{"compound": "HfPd5Al", "space_group": "P4/mmm, No. 123", "system": "substitutional Au impurity at the Pd site (Au(Pd)) (12-fold site), 1 in 20", "method": "HSE06", "substitutional energy [eV]": 0.6}
{"compound": "Ca2Mg3La", "space_group": "P4/mmm", "system": "(110) surface, 11.0 Å film", "method": "MACE-MPA-0 (machine-learned potential)", "surface energy σ [J/m^2]": 0.6}
{"compound": "Np2NSb", "space_group": "R-3m, No. 166", "system": "substitutional C impurity at the N site (C(N)), 14.3% C", "method": "HISS", "net μ_spin per cell [Bohr magnetons]": 53.93, "maximum site-projected spin moment [Bohr magnetons]": 3.325}
{"compound": "Sr2NiGe2", "space_group": "C2/m", "system": "(010) surface, 4.3 Å film", "method": "HSE06", "E_vac − E_F [eV]": 2.6}